Calculated properties

crystal  space group  system  lab value  functional  remark  surface energy [J/m²]
SnSiO4  P-421m  (100) surface, 6.8 Å film  -  PBE+D3  doubtful: it includes the strain energy of another functional's geometry  1.11
NTi(110)  -  t<sub>film</sub> = 13.4 Å  -  DFT (r2SCAN)  -  2.95
MnCoNi2  Pmmm  (110) surface, 6.1 Å film  -  DFT (PBEsol)  not the ground state; doubtful  2.05
GeSiTa(0001)  P3<sub>2</sub>12  t<sub>film</sub> = 13.4 Å  -  DFT-LDA  doubtful: it includes the strain energy of another functional's geometry  2.42
Al<sub>3</sub>Co<sub>2</sub>(100)  C2/m  t<sub>film</sub> = 11.1 Å  -  DFT (r2SCAN)  doubtful: it includes the strain energy of another functional's geometry  1.41
monoclinic NaNiO<sub>2</sub>(100)  -  t<sub>film</sub> = 10.1 Å  -  SevenNet-0 (machine-learned potential)  -  1.01
BiCuOSe(100)  P4/nmm  t<sub>film</sub> = 5.8 Å  -  DFT (PBEsol)  -  0.62
AlInPSb(11-20)  R3m  t<sub>film</sub> = 8.6 Å  -  DFT (r2SCAN)  -  0.63
HfN<sub>3</sub>Ti<sub>2</sub>(110)  I4/mmm  t<sub>film</sub> = 8.7 Å  -  DFT (PBE)  -  1.34
AlInN<sub>4</sub>Sc<sub>2</sub>(11-20)  R-3m  t<sub>film</sub> = 6.3 Å  -  DFT (PBEsol)  -  2.22
Ge<sub>2</sub>N<sub>4</sub>Si(010)  P2<sub>1</sub>/m  t<sub>film</sub> = 6.0 Å  -  vdW-DF-C09  doubtful: it includes the strain energy of another functional's geometry  2.42
Co<sub>2</sub>NiSi<sub>6</sub>(100)  Immm  t<sub>film</sub> = 5.7 Å  -  DFT (PBE)  -  1.62
zinc-blende MgSe(110)  F-43m  t<sub>film</sub> = 8.4 Å  -  DFT (PBEsol)  -  0.50
WCu  Cmme  (001) surface, 8.0 Å film  -  DFT (PBE)  doubtful: it includes the strain energy of another functional's geometry  3.61
Al<sub>2</sub>NiPt(100)  Pmn2<sub>1</sub>  t<sub>film</sub> = 8.2 Å  -  DFT (r2SCAN)  doubtful: it includes the strain energy of another functional's geometry  1.76
AlN<sub>3</sub>Sc<sub>2</sub>(001)  I4/mmm  t<sub>film</sub> = 13.0 Å  -  PET-OMAD-S (machine-learned potential)  -  1.07
Mg5S3Se2  R3m  (11-20) surface, 6.2 Å film  -  PET-OMat-S (machine-learned potential)  -  0.51
BrMg<sub>2</sub>P(11-20)  R3m  t<sub>film</sub> = 8.5 Å  -  PET-MAD-S 1.6 (machine-learned potential)  -  0.41
Mg3Tm  Pm-3m  (111) surface, 5.4 Å film  -  DFT (PBEsol)  -  0.74
AgAl(11-20)  P-6m2  t<sub>film</sub> = 5.9 Å  -  PBE+D3(BJ)  doubtful: it includes the strain energy of another functional's geometry  1.26
TiO2-II  Pbcn  (100) surface, 4.6 Å film  TiO2 (rutile, P42/mnm): mean surface energy = 2.2 J/m² (surface enthalpy)  DFT (PBE)  -  0.99
NOScV(11-20)  R3m  t<sub>film</sub> = 4.5 Å  -  DFT (PBEsol)  doubtful  2.17
NaScHgCd  P4mm  (110) surface, 4.9 Å film  -  PET-OMat-S (machine-learned potential)  -  0.59
Ca<sub>2</sub>LiMg(110)  Fm-3m  t<sub>film</sub> = 11.2 Å  -  PET-OMat-S (machine-learned potential)  -  0.42
NiPdSi<sub>2</sub>(010)  Pmn2<sub>1</sub>  t<sub>film</sub> = 5.4 Å  -  DFT (r2SCAN)  -  1.82
rutile O<sub>2</sub>V(100)  -  t<sub>film</sub> = 4.6 Å  -  PET-OMAD-S (machine-learned potential)  -  0.86
B2 AlRh(110)  -  t<sub>film</sub> = 17.0 Å  -  DFT (r2SCAN)  -  1.97
CoNi(110)  P4/mmm  t<sub>film</sub> = 3.5 Å  -  MEAM (force field)  -  1.92
AgKO<sub>4</sub>Y<sub>2</sub>(010)  C2/m  t<sub>film</sub> = 6.8 Å  -  DFT (PBE)  doubtful: it includes the strain energy of another functional's geometry  0.85
KI  Pm-3m  (110) surface, 15.4 Å film  KI (Fm-3m): surface energy = 0.139 J/m² ((001) face, extrapolated to 0 K, cleavage or contact angle)  DFT (PBE)  -  0.12
C<sub>2</sub>NbTa(010)  C2/m  t<sub>film</sub> = 14.2 Å  -  DFT (PBE)  -  3.16
As<sub>2</sub>Mo<sub>2</sub>O(0001)  R-3m  t<sub>film</sub> = 6.3 Å  -  DFT (r2SCAN)  doubtful: it includes the strain energy of another functional's geometry  0.71